Simulation summary

PBEsol gives Na substituting for Sr in BaSrGa3Al (P3m1) (1 in 4) a ΔE$_{sub}$ of 1.44 eV.
LDA gives the Cd$_{\mathrm{Li}}$ defect in hcp lithium metal (P6$_3$/mmc) (1 in every 48 substituted) a ΔE$_{sub}$ of -0.81 eV.
PBEsol gives the Ga$_{\mathrm{Zn}}$ defect (next to 1 Se and 3 Te) in triclinic CdZnSeTe (P1) (1 in every 6 substituted) a ΔE$_{sub}$ of 0.82 eV.
PBEsol gives the Au$_{\mathrm{Pb}}$ defect in tetragonal lanthanum lead sulfide La$_2$PbS$_4$ (I$\bar{4}$2d) (1 in every 4 substituted) a ΔE$_{sub}$ of 2.55 eV.
PET-OMat-S (machine-learned potential) predicts that the Sb$_{\mathrm{W}}$ defect (site 2 of 2) in orthorhombic niobium tungsten molybdenum selenide NbW$_2$MoSe$_8$ (Pmm2) (1 in every 4 substituted) (remark: doubtful: it includes the strain energy of another functional's geometry) has a ΔE$_{sub}$ of 3.61 eV.
WC gives the Pb$_{\mathrm{Al}}$ defect in rhombohedral ZnAl intermetallic (R$\bar{3}$m) (1 in every 16 substituted) (remark: doubtful: it includes the strain energy of another functional's geometry) a ΔE$_{sub}$ of 1.30 eV.
rev-vdW-DF2 predicts that the Mg$_{\mathrm{Ga}}$ defect in trigonal Ge$_2$SbGaTe$_5$ (P3m1) (1 in every 4 substituted) has a ΔE$_{sub}$ of -1.10 eV.
PET-MAD-S 1.6 (machine-learned potential) gives the Bi$_{\mathrm{Ta}}$ defect in hexagonal tantalum tungsten sulfide TaWS$_4$ (P$\bar{6}$m2) (1 in every 4 substituted) (remark: doubtful: it includes the strain energy of another functional's geometry) a ΔE$_{sub}$ of 5.27 eV.